Calculated properties

Q: What does r2SCAN meta-GGA give for Ag₃Cu (Pm3̄m, #221) (on the lattice of PdAg3) (remark: doubtful)?
A: The avg. Fermi velocity v_F is 10.21 10⁵ m/s.

Task: estimate the WC result for CuIrNb₂ (P4/mmm, #123) (remark: doubtful).
Answer: avg. Fermi velocity v_F 4.202 10⁵ m/s

Q: What does HSE06 hybrid DFT give for GaTi₃ (Pm3̄m, #221) (remark: doubtful)?
A: The avg. Fermi velocity v_F is 3.485 10⁵ m/s.

Task: estimate the GGA-PBEsol result for AlCaSr₂ (P4mm, #99) (remark: doubtful).
Answer: avg. Fermi velocity v_F 2.948 10⁵ m/s

Task: estimate the r2SCAN meta-GGA result for BaSrAgZn (R3m) (remark: doubtful).
Answer: avg. Fermi velocity v_F 3.917 10⁵ m/s

Task: estimate the r2SCAN meta-GGA result for Pd₂Ta (Immm, #71) (+1.2% biaxial strain in the (001) plane).
Answer: avg. Fermi velocity v_F 5.284 10⁵ m/s, total energy per atom referenced to zero strain 5.006 meV per atom and mean biaxial stress (tension positive) 4.315 GPa

Q: What does GGA-PBEsol give for OsV (Pm3̄m, #221)?
A: The avg. Fermi velocity v_F is 3.764 10⁵ m/s.

Task: estimate the DFT-LDA result for YBa₃ (P6̄m2, #187) (remark: doubtful).
Answer: avg. Fermi velocity v_F 2.114 10⁵ m/s

Q: What does HISS+SOC give for Cu₂YLa (P4/mmm, #123) (remark: doubtful)?
A: The avg. Fermi velocity v_F is 6.001 10⁵ m/s.

Task: estimate the r²SCAN+SOC result for BaPtCuZn (R3m) (remark: doubtful).
Answer: avg. Fermi velocity v_F 4.767 10⁵ m/s

Q: What does HSE06 hybrid DFT give for ScLaYAg (P4mm) (remark: doubtful)?
A: The avg. Fermi velocity v_F is 3.342 10⁵ m/s.

Task: estimate the WC result for Cd2AgZn (P4mm) (on the lattice of Au2AgZn) (remark: doubtful).
Answer: avg. Fermi velocity v_F 11.88 10⁵ m/s

Q: What does GAM give for In (indium) (P6₃/mmc, #194) (started as P63/mmc) (remark: doubtful)?
A: The avg. Fermi velocity v_F is 10.37 10⁵ m/s and the E − E(I4/mmm) is 3.26 meV per atom.

Q: What does HSE06 hybrid DFT give for La2PtGa (P4/mmm)?
A: The avg. Fermi velocity v_F is 4.771 10⁵ m/s.

Task: estimate the r2SCAN meta-GGA result for CdAu₂Ce (Fm3̄m, #225) (remark: doubtful).
Answer: avg. Fermi velocity v_F 4.454 10⁵ m/s

Q: What does GGA-PBEsol give for RuIr (Pmmn, #59) (remark: doubtful)?
A: The avg. Fermi velocity v_F is 5.951 10⁵ m/s.